GGA-PBEsol run on Ru at the Σ5 (001) twist grain boundary in bcc Mo, one solute atom per 0.99 nm² (remark: the same calculation in r2SCAN missed its lab check) finished: lowest segregation energy, referenced to a substitutional site in bulk Mo (negative values favour segregation) = -1.09 eV
r2SCAN meta-GGA run on monoclinic hafnium oxide (space group P21/c), Co interstitial, μ_tot(q = +1) = 2 μB, μ_tot(q = 0) = 1 μB, q = +1 in a metastable atomic configuration (remark: the host also self-traps holes; such barriers missed their lab check, and real ones can be far lower) finished: hole capture barrier from Marcus theory (initial charge state 0) = 1.02 eV
r2SCAN+rVV10 run on MgCl2 (10-14), reaction Mg* + 2 Cl* + 2 CH4(g) → Mg vacancy + Mg(CH3)2(g) + 2 HCl(g) at a top Mg atom (originally bonded to 5 Cl), in-plane supercell area: 1.56 nm2 (remark: this method missed its lab check on which materials etch) finished: overall reaction energy per removed atom = 8.07 eV
RPBE run on Sb_6/TiN(111)-Ti (clean surface, Ti-terminated), lowest-energy structure found, unreacted with the surface (remark: the same calculation in r2SCAN+rVV10 missed its lab check; a larger cell may hold a lower, longer shape; the program warned about an electronic state; the slab's magnetism may be an artefact) finished: binding energy per atom relative to isolated adatoms (positive = bound) = -0.08 eV, dissociation energy for loss of one atom as an isolated adatom = -0.18 eV
TASK on r2SCAN geometries run on c-Si (Fd-3m) at a substitutional Al doping level of 7.7×10²⁰ cm⁻³ (atomic fraction 1.56%), periodic dopants in the neutral charge state, lattice vectors of the r2SCAN-relaxed undoped host, spin-orbit effects omitted (remark: the same calculation in HSE06 missed its lab check) finished: calculated shift in bandgap energy from the undoped to the doped crystal (host-like band edges) = -0.072 eV
HSE06 on r2SCAN geometries run on amorphous mixed oxide of indium, gallium and zinc in the atomic proportions 4:1:1, In atom (bonded to 5 O; 2.76 Å from the defect) at interstitial H (charge +1; as a hydroxyl; nearest metals In at 2.4 Å, In at 2.8 Å, In at 2.8 Å, In at 2.9 Å and Ga at 3.0 Å) (remark: such values missed their lab check, which had only other elements; a learned potential made the glass) finished: quadrupole coupling constant C_Q of ¹¹⁵In = -211 MHz
PBEsol on r2SCAN+rVV10 geometries run on NaNbO3 crystallized in a perovskite lattice, stress-free, space group Cc, pseudocubic axes a ≤ b ≤ c (remark: this method missed its lab check; functionals give different space groups) finished: optical relative permittivity parallel to a = 5.33, high-frequency dielectric constant along b = 5.32, electronic (ion-clamped) permittivity along c = 5.32
r2SCAN+rVV10 run on O-deficient t-Hf0.5Zr0.5O2 (P42/nmc) with 1.56% of O sites vacant and uncompensated, -2% biaxial strain relative to the polar phase's (001) plane, lowest-energy orientation for this phase, one Hf16Zr16O63 SQS cell (remark: this method missed its lab check) finished: total energy relative to the ferroelectric orthorhombic (Pca2_1) film = 42.6 meV per formula unit
LAK + Landauer transport run on Al substituting for Ni at the Σ3 (112)[1-10] symmetric tilt grain boundary in CsCl-type NiAl, 1.24 solute atoms per nm² (remark: the same calculation in r2SCAN missed its lab check on pure metals' clean boundaries; may not be converged) finished: change in specific resistance relative to the clean grain boundary = 0.039 fΩ m², specific resistance = 0.345 fΩ m², R̄ = 26.5 %, Landauer G/A = 0.7684 ×10¹⁵ S/m²
r2SCAN-D4//PBE0-D3(BJ) run on gas-phase reaction SiH(NMe2)3 + H2O → SiH(NMe2)2(OH) + HNMe2 (remark: not checked against measurements; the barrier from the reactants' complex may be much higher) finished: enthalpy of activation, ΔH‡, at T = 298 K for a single step, with separated reactants as the zero of enthalpy = 54.6 kJ mol⁻¹
rev-vdW-DF2 with spin-orbit coupling run on trilayer MoS2/MoS2/WS2 (AbA/CaC/AbA, bottom layer first), stacking listed bottom to top, anions in uppercase, layers strained to a common in-plane lattice constant (remark: not checked against measurements) finished: CBM weight on layer 2 from the bottom = 61 %, CBM weight on layer 3 from the bottom = 12 %
r2SCAN+rVV10 run on Nd-substituted, oxygen-deficient TiO2 (α-PbO2 type, 2 Ti replaced and 1 O removed per 16 f.u.), stress-free P1 structure, lowest-energy arrangement identified (remark: not checked against measurements; the α-PbO2-type cell is partly reconstructed; the α-PbO2-type cell's phonons weren't tested) finished: length of the shortest cell axis = 4.715 angstrom, intermediate unit-cell length = 5.029 angstrom, largest unit cell length = 5.445 angstrom, V_cell/Z = 32.23 Å^3, maximum deviation of the atoms from their ideal crystallographic positions = 1.87 angstrom
r2SCAN meta-GGA run on Ta-doped SnO2 (P42/mnm, 6.25% of Sn sites substituted, 1.7×10²¹ cm⁻³), periodic dopants in the neutral charge state, lattice vectors of the r2SCAN-relaxed undoped host, spin-orbit effects omitted (remark: the same calculation in HSE06 missed its lab check; the mass is rough, as the band is strongly mixed) finished: electron Drude effective mass = 0.643 m_e, unscreened plasma energy ħω_p = 1.92 eV
transition-state theory on r2SCAN+rVV10 run on BPSG dielectric containing three boron and two phosphorus atoms per 14 silicon atoms (represented by Si28B6P4O75), reaction P-O + HF → P-F + H-O of one molecule with one P-O bond, at one 1.56 Å bond chosen for a low-energy saddle point, where the P under attack has 4 O neighbours and the leaving O has 1 P and 1 Si, its other bond lying at 147° to this one (remark: not checked against measurements; the glass is a bond-switching model; other bonds change too; may be several orders of magnitude too high; the highest of 3 saddles; the H passes by way of another atom; a higher saddle may lie on the way; no tunnelling or back reaction) finished: log10 of the rate constant in s⁻¹ from the pre-reaction complex at 25 °C = -0.4, log10 of the reaction rate per bond in s⁻¹ at 25 °C, in equilibrium with the gas at 1 bar = -1.2
HSE06 hybrid DFT run on an O vacancy near the interface of amorphous HfO2 on amorphous In2O3, 6.5 Å into the amorphous In2O3 from interface 1, at a site bonded to 4 In (remark: one site in one model; one charge is only metastable; the glass itself may hold the carrier; a charge may be bound only by the small cell; a lower structure may be missing; this method missed its lab check) finished: thermodynamic charge-state transition energy (+2/+1) measured from the valence band top of amorphous In2O3 = 2.52 eV, trap depth below the conduction band of amorphous In2O3, +2/+1 transition = -0.48 eV, thermodynamic charge-state transition energy (+2/+1) measured from the valence band top of amorphous HfO2 = 2.72 eV, trap depth below the conduction band of amorphous HfO2, +2/+1 transition = 2.84 eV
PBE0-D3(BJ) run on gas-phase reaction Fe(iPr-amd)2 + H2O → Fe(OH)(iPr-amd) + HiPr-amd, iPr-amd: N,N'-diisopropylacetamidinato (remark: not checked against measurements) finished: reaction enthalpy at 298 K = 46.2 kJ mol⁻¹, ΔS_rxn at 298 K and 1 bar = 67 J/(mol K)
PW6B95-D3(BJ)//ωB97X-D3(BJ) run on reactant complex of the gas-phase ligand exchange AlH(CH3)2 + AlH(CH3)2 → AlH2(CH3) + Al(CH3)3, singlet state (remark: not checked against measurements) finished: relative enthalpy ΔH at 298 K (isolated reactants taken as zero) = -149.9 kJ mol⁻¹
ωB97M(2)//ωB97M-V run on gas-phase reaction AlH2(hfac) → Al(hfac) + H2, hfac: hexafluoroacetylacetonate (remark: the same calculation in ωB97M-V missed its lab check on main-group barriers; the program warned about an electronic state) finished: Eyring activation enthalpy at 298 K (single step) = 332.7 kJ mol⁻¹
rev-vdW-DF2 run on CO adsorbed on Ir(111) with an C precoverage of 3.9 nm⁻², periodic surface cell of 1.03 square nanometres (remark: this method missed its lab check on clean surfaces; the search may have missed a lower arrangement of the layer) finished: adsorbate binding energy (negative = attractive) = -2.04 eV, coverage-induced change in adsorption energy from the clean surface (positive if weaker) = 0.14 eV
PBE0-D3(BJ)/SMD//B3LYP-D4 with 12 explicit outer waters run on loss of H⁺ from [Sb(OH)4(H2O)2]⁺ to give [Sb(OH)5(H2O)] in water (remark: the same calculation in ωB97M-V/SMD missed its lab check; the method's mean absolute error on like measurements is 2.2 log units) finished: −log₁₀ Ka (T = 25 °C) = -1.4
ωB97M-V//ωB97X-D3(BJ) run on the gas-phase dissociation Ir(NH2)2⁺ → Ir(NH2)⁺ + NH2 (remark: not checked against measurements; a ground state's spin is unsure) finished: dissociation energy (T = 0 K) = 3.61 eV
r2SCAN+rVV10 run on a-SiO2 with an OH site density of 4.1 sites/nm², tetrakis(ethylmethylamido)hafnium adsorbed on a full inhibitor layer of butylphosphonic acid (bound by BuPO3H2 + OH* → PC4H10O3* + H2O; 3.4 per nm²), 1.45 nm² periodic slab model (remark: one patch of a glass that a learned potential made; the slab has a lower form) finished: nearest molecule-to-inhibitor H-H distance = 2.08 angstrom, Δz of the precursor's Hf from the undisturbed layer's top heavy atom, positive above it = 0.8 angstrom, adsorbate net charge from Bader analysis = 0.01 e
r2SCAN meta-GGA run on amorphous mixed oxide of indium, gallium and zinc in the atomic proportions 1:2:1, O atom (bonded to 3 In and 1 Zn; 3.88 Å from the defect) at an O vacancy (charge 0; the missing O was bonded to 1 In, 1 Ga and 1 Zn; nearest metals Ga at 1.6 Å, Zn at 1.8 Å, In at 2.0 Å, Zn at 3.4 Å and Ga at 3.5 Å) (remark: such values missed their lab check; a learned potential made the glass) finished: C_Q(¹⁷O) = -2.50 MHz, asymmetry parameter η of the electric field gradient tensor = 0.45
PBE0-D3(BJ)//ωB97X-D3(BJ) run on gas-phase dissociative ionization e⁻ + SiMe3(NHMe) → SiMe3⁺ + NHMe + 2 e⁻ (remark: not checked against measurements) finished: thermodynamic threshold energy at 0 K = 10.36 eV
ωB97M(2)//PBE0-D3(BJ) run on gas-phase reaction Si(NHEt)(OMe)3 → Si(NH2)(OMe)3 + C2H4 (remark: not checked against measurements) finished: reaction enthalpy at 298 K = 68.8 kJ mol⁻¹
r2SCAN meta-GGA run on melt-quenched Ti3SiN4 film of about 10 Å thickness between two fcc Rh(111) crystals, lowest-energy of 3 small models, layers bottom-up, close-packed directions parallel, leads aligned (remark: a learned potential made the glass) finished: net sheet charge density of the lower Rh (Bader partitioning) = -4.9 e/nm², Bader charge transfer per unit area, Ti3SiN4 (positive when the Ti3SiN4 donates electrons) = 10.3 e/nm², net charge per unit area of the top Rh from Bader analysis = -5.5 e/nm²
r2SCAN meta-GGA run on cubic aluminum (space group Fm-3m), (311) cleavage, cleaved between atomic layers spaced 1.20 Å apart finished: energy per unit area to pull the two half-crystals rigidly apart by 0.15 Å = 0.061 J/m2, energy per unit area to pull the two half-crystals rigidly apart by 0.3 Å = 0.212 J/m2, energy per unit area to pull the two half-crystals rigidly apart by 0.45 Å = 0.412 J/m2, energy per unit area to pull the two half-crystals rigidly apart by 0.6 Å = 0.634 J/m2, energy per unit area to pull the two half-crystals rigidly apart by 0.8 Å = 0.924 J/m2, energy per unit area to pull the two half-crystals rigidly apart by 1.05 Å = 1.237 J/m2
r2SCAN+rVV10 run on GeSe2 glass, reaction Se-Se + HF → Se-F + H-Se of one molecule with one Se-Se bond, at one 2.31 Å bond picked as typical, with the attacked Se bonded to 1 Se and 1 Ge, and the leaving Se to 1 Se and 1 Ge at an angle of 100° to the bond (remark: not checked against measurements; a learned potential made the glass) finished: pre-reactive complex energy relative to the separated reactants (free molecule and empty glass) = -0.41 eV
r2SCAN meta-GGA run on (023) twin boundary in C54-structured TiSi2, conventional cell with a the shortest and c the longest edge finished: maximum interstitial hole radius (hole center to nearest nucleus) = 2.14 angstrom
ωB97X-D3(BJ) run on gaseous [(MgBr2)2]⁻, doublet, rearranged, anion of: magnesium dibromide dimer finished: lowest Hirshfeld partial charge on any Mg atom = 0.04 e, Hirshfeld charge of the most positive magnesium atom = 0.33 e, lowest Hirshfeld partial charge on any Br atom = -0.45 e, Hirshfeld charge of the most positive bromine atom = -0.31 e, lowest Hirshfeld spin population among the magnesium atoms = 0.01, maximum Hirshfeld spin population on a single Mg atom = 0.86
HSE06 hybrid DFT run on an adatom of Ni on free-standing monolayer 1T-ZrS2 finished: thermodynamically stable charge state with the Fermi level at mid-gap = 1 e, most positive stable charge state = 2 e, lowest stable charge state = 0.00 e
RPBE on rescaled rev-vdW-DF2 geometries run on Zn_Si in IrSi(011) (Si termination, depth 1.5 Å), b < a < c setting (remark: the same calculation in rev-vdW-DF2 missed its lab check on pure metals) finished: energy to replace one silicon atom with zinc using the elemental solids as reservoirs = 1.75 eV, segregation energy relative to the equivalent site 4.5 Å below the surface (negative if this site is favored) = 0.02 eV